r2SCAN meta-GGA run on S in a void of the film (site 2, with 1 Ti and 4 Si as neighbours) at a contact of amorphous Ti0.50Si0.50 on Si, sample 1 finished: volume added by the dopant = 9.43 Å³, energy left once the dopant is taken out = 0.00031 eV, volume change left once the dopant is taken out, in size = 0.020 Å³
r2SCAN meta-GGA run on substitutional As on Si site 1 of plane 2, with 4 Si nearest neighbors, in sample 4 of an amorphous Co0.50Si0.50 contact to Si finished: volume added by the dopant = 2.42 Å³, energy left once the dopant is taken out = -0.022 eV, volume change left once the dopant is taken out, in size = 0.69 Å³
r2SCAN meta-GGA run on substitutional In on Si site 4 of plane 4, with 4 Si nearest neighbors, in sample 2 of an amorphous Ti0.33Si0.67 contact to Si finished: volume added by the dopant = 3.78 Å³, energy left once the dopant is taken out = -9e-05 eV, volume change left once the dopant is taken out, in size = 0.37 Å³
r2SCAN meta-GGA run on C substituting for Si on the film side of the interface between Si and amorphous Ti0.50Si0.50 (sample 4, site 1, coordinated by 1 Ti and 3 Si) finished: volume added by the dopant = -13.4 Å³, energy left once the dopant is taken out = -0.00023 eV, volume change left once the dopant is taken out, in size = 0.17 Å³
r2SCAN meta-GGA run on P for Si in the film (site 1, with 1 Ni and 3 Si as neighbours) at a contact of amorphous Ni0.50Si0.50 on Si, sample 3 finished: volume added by the dopant = 0.730 Å³, energy left once the dopant is taken out = 0.0013 eV, volume change left once the dopant is taken out, in size = 0.34 Å³
r2SCAN meta-GGA run on substitutional Ga on Si site 3 (2 Ge and 2 Si neighbours) in plane 2 of the a-Ti0.50(Si,Ge)0.50/Si0.5Ge0.5 contact (wide sample 6) finished: volume added by the dopant = 0.0848 Å³, energy left once the dopant is taken out = 0.00050 eV, volume change left once the dopant is taken out, in size = 0.38 Å³
r2SCAN meta-GGA run on Sn substituting for Si in the film (site 22, 8 Ti and 2 Si neighbors) of the amorphous Ti0.50Si0.50/Si contact (wide sample 4) finished: volume added by the dopant = 6.14 Å³, energy left once the dopant is taken out = 0.0012 eV, volume change left once the dopant is taken out, in size = 0.16 Å³
r2SCAN meta-GGA run on P for Si in plane 4 (site 6, with 4 Si as neighbours) at a contact of amorphous Ti0.50Si0.50 on Si, wide sample 5 finished: volume added by the dopant = -2.28 Å³, energy left once the dopant is taken out = 0.0034 eV, volume change left once the dopant is taken out, in size = 0.25 Å³
r2SCAN meta-GGA run on In_Ge at film site 15 of the a-Ti0.50(Si,Ge)0.50/Si0.5Ge0.5 contact (wide sample 4, neighbors: 5 Ti, 2 Ge, 2 Si) finished: volume added by the dopant = 3.87 Å³, energy left once the dopant is taken out = 0.00056 eV, volume change left once the dopant is taken out, in size = 0.093 Å³
r2SCAN meta-GGA run on P for Si in plane 2 (site 4, with 1 Ni, 2 Ge and 2 Si as neighbours) at a contact of amorphous Ni0.50(Si,Ge)0.50 on Si0.5Ge0.5, sample 4 finished: volume added by the dopant = 0.0112 Å³, energy left once the dopant is taken out = 0.00028 eV, volume change left once the dopant is taken out, in size = 0.035 Å³
r2SCAN meta-GGA run on substitutional As on Si site 2 (2 Ge and 2 Si neighbours) in plane 3 of the a-Ti0.50(Si,Ge)0.50/Si0.5Ge0.5 contact (wide sample 10) finished: volume added by the dopant = 3.11 Å³, energy left once the dopant is taken out = 0.00035 eV, volume change left once the dopant is taken out, in size = 0.091 Å³
r2SCAN meta-GGA run on substitutional Al on Si site 4 of plane 4, with 4 Si nearest neighbors, in sample 2 of an amorphous Ti0.33Si0.67 contact to Si finished: volume added by the dopant = -0.425 Å³, energy left once the dopant is taken out = 0.00011 eV, volume change left once the dopant is taken out, in size = 0.41 Å³
r2SCAN meta-GGA run on atom of selenium inserted among 3 Ti, 2 Ge and 2 Si neighbours in a void of the amorphous Ti0.50(Si,Ge)0.50 contact film on Si0.5Ge0.5 (sample no. 17, site no. 3) finished: volume added by the dopant = 3.29 Å³, energy left once the dopant is taken out = 0.0015 eV, volume change left once the dopant is taken out, in size = 0.17 Å³
r2SCAN meta-GGA run on Sn dopant occupying Si site 1 in layer 1 of an amorphous Ti0.33(Si,Ge)0.67 contact to Si0.5Ge0.5 (2 Ge and 2 Si nearest neighbors, sample 2) finished: volume added by the dopant = 7.57 Å³, energy left once the dopant is taken out = 0.00084 eV, volume change left once the dopant is taken out, in size = 0.16 Å³
r2SCAN meta-GGA run on Se for Si in plane 1 (site 2, with 2 Mo and 3 Si as neighbours) at a contact of amorphous Mo0.33Si0.67 on Si, sample 1 finished: volume added by the dopant = 10.9 Å³, energy left once the dopant is taken out = -0.019 eV, volume change left once the dopant is taken out, in size = 2.1 Å³
r2SCAN meta-GGA run on substitutional As on Si site 1 (2 Pt and 2 Si neighbors) in layer 1 of the a-Pt0.50Si0.50/Si interface (sample 2) finished: volume added by the dopant = 5.24 Å³, energy left once the dopant is taken out = 0.0019 eV, volume change left once the dopant is taken out, in size = 0.24 Å³
r2SCAN meta-GGA run on substitutional Sb on Si site 4 of plane 3, with 4 Si nearest neighbors, in sample 15 of an amorphous Ti0.50Si0.50 contact to Si finished: volume added by the dopant = 8.61 Å³, energy left once the dopant is taken out = 0.00078 eV, volume change left once the dopant is taken out, in size = 0.22 Å³
r2SCAN meta-GGA run on atom of sulfur inserted among 1 Ti, 3 Ge and 2 Si neighbours in a void of the amorphous Ti0.50(Si,Ge)0.50 contact film on Si0.5Ge0.5 (sample no. 3, site no. 1) finished: volume added by the dopant = 35.2 Å³, energy left once the dopant is taken out = -0.0010 eV, volume change left once the dopant is taken out, in size = 1.1 Å³
r2SCAN meta-GGA run on substitutional B on Si site 1 (1 Ti and 4 Si neighbors) in layer 1 of the a-Ti0.50Si0.50/Si interface (sample 10) finished: volume added by the dopant = -9.45 Å³, energy left once the dopant is taken out = 0.00061 eV, volume change left once the dopant is taken out, in size = 0.15 Å³
r2SCAN meta-GGA run on substitutional B on Si site 4 of plane 2, with 4 Si nearest neighbors, in sample 2 of an amorphous Pt0.50Si0.50 contact to Si finished: volume added by the dopant = -11.7 Å³, energy left once the dopant is taken out = 0.00093 eV, volume change left once the dopant is taken out, in size = 0.033 Å³
r2SCAN meta-GGA run on Ga for Si in plane 2 (site 3, with 4 Si as neighbours) at a contact of amorphous Zr0.50Si0.50 on Si, sample 1 finished: volume added by the dopant = -0.987 Å³, energy left once the dopant is taken out = 0.00068 eV, volume change left once the dopant is taken out, in size = 0.14 Å³
r2SCAN meta-GGA run on arsenic impurity in a cavity of the amorphous Ti0.50Si0.50 overlayer at its contact with the silicon substrate (site 1, neighbouring 4 Ti and 3 Si, sample 23) finished: volume added by the dopant = 6.45 Å³, energy left once the dopant is taken out = 0.00098 eV, volume change left once the dopant is taken out, in size = 0.064 Å³
r2SCAN meta-GGA run on B for Si in plane 2 (site 2, with 4 Si as neighbours) at a contact of amorphous Hf0.50Si0.50 on Si, sample 1 finished: volume added by the dopant = -10.4 Å³, energy left once the dopant is taken out = 0.00036 eV, volume change left once the dopant is taken out, in size = 0.077 Å³
r2SCAN meta-GGA run on substitutional As on Si site 1 of plane 3, with 4 Si nearest neighbors, in sample 3 of an amorphous Ni0.50Si0.50 contact to Si finished: volume added by the dopant = 2.11 Å³, energy left once the dopant is taken out = 0.00072 eV, volume change left once the dopant is taken out, in size = 0.13 Å³
r2SCAN meta-GGA run on substitutional B on Si site 1 of plane 4, with 4 Si nearest neighbors, in sample 1 of an amorphous Ni0.50Si0.50 contact to Si finished: volume added by the dopant = -10.2 Å³, energy left once the dopant is taken out = 0.00040 eV, volume change left once the dopant is taken out, in size = 0.052 Å³
r2SCAN meta-GGA run on Sb for Si in plane 3 (site 1, with 4 Si as neighbours) at a contact of amorphous Pt0.50Si0.50 on Si, sample 4 finished: volume added by the dopant = 8.06 Å³, energy left once the dopant is taken out = 0.0015 eV, volume change left once the dopant is taken out, in size = 0.062 Å³
r2SCAN meta-GGA run on P for Ge in the film (site 3, with 4 Ti and 2 Si as neighbours) at a contact of amorphous Ti0.33(Si,Ge)0.67 on Si0.5Ge0.5, sample 3 finished: volume added by the dopant = -2.76 Å³, energy left once the dopant is taken out = 0.0011 eV, volume change left once the dopant is taken out, in size = 0.33 Å³
r2SCAN meta-GGA run on B_Ge at the a-Ti0.62(Si,Ge)0.38/Si0.5Ge0.5 contact (plane 2, site 2, 2 Ge + 2 Si neighbours, sample 1) finished: volume added by the dopant = -13.8 Å³, energy left once the dopant is taken out = -8e-05 eV, volume change left once the dopant is taken out, in size = 0.19 Å³
r2SCAN meta-GGA run on Se substituting for Si on the film side of the interface between Si and amorphous Hf0.50Si0.50 (sample 4, site 1, coordinated by 3 Hf and 3 Si) finished: volume added by the dopant = 2.16 Å³, energy left once the dopant is taken out = 0.00075 eV, volume change left once the dopant is taken out, in size = 0.15 Å³
r2SCAN meta-GGA run on substitutional B on Ge site 2 of plane 2, with 4 Ge nearest neighbors, in sample 1 of an amorphous Ti0.50Ge0.50 contact to Ge finished: volume added by the dopant = -17.2 Å³, energy left once the dopant is taken out = 0.00054 eV, volume change left once the dopant is taken out, in size = 0.16 Å³
r2SCAN meta-GGA run on Sb for Ge in plane 5 (site 1, with 4 Ge as neighbours) at a contact of amorphous Ti0.50Ge0.50 on Ge, sample 1 finished: volume added by the dopant = 9.30 Å³, energy left once the dopant is taken out = 0.00019 eV, volume change left once the dopant is taken out, in size = 0.30 Å³
r2SCAN meta-GGA run on In substituting for Si on the film side of the interface between Si and amorphous Co0.50Si0.50 (sample 1, site 1, coordinated by 4 Co and 2 Si) finished: volume added by the dopant = -2.38 Å³, energy left once the dopant is taken out = 0.15 eV, volume change left once the dopant is taken out, in size = 8.2 Å³